{"formula": "Sb1.917Rh0.083Te3", "sg": "R-3m", "case": "random alloy", "xc": "HSE06", "theoretical band gap [eV]": 0.53}